Simulation summary

compound & space group & system & theory & remark & result \\
\hline
calcium scandium oxide (Ca$_3$Sc$_4$O$_9$) & R3 & - & r²SCAN & doubtful & hole mass (harmonic mean over directions) 1.354 m_e \\
BaSiCl$_6$ & Fm$\bar{3}$m & - & HSE & - & mean electron effective mass 0.55 electron masses \\
BaNiGa2 & Cmcm & - & GGA-PBEsol & - & volume 21.2 Å³ per atom \\
Rh-Ru-Ni compound RhRu$_4$Ni$_3$ & P2/m & - & vdW-DF3-opt2 & - & calculated band gap 0.00 eV \\
AgCr4MnSe8 & F-43m & -0.8% biaxial strain in the (001) plane & PBEsol+DMFT & - & largest lasting moment of a d shell in the paramagnet 4.216 μB; largest instantaneous moment of a d shell 4.294 μB \\
LaH$_2$Br & R$\bar{3}$m & under +1.5% shear between [11$\bar{2}$0] and [0001] & rev-vdW-DF2 & - & calculated band gap 2.29 eV \\
rubidium tantalum bromide (Rb$_2$TaBr$_6$) & Fm$\bar{3}$m & - & GGA-PBEsol & - & volume 31.6 Å³ per atom \\
Ag-Ga compound Ag$_3$Ga & Pm$\bar{3}$m & - & PET-OMAD-S (machine-learned potential) & - & volume 16.3 Å³ per atom \\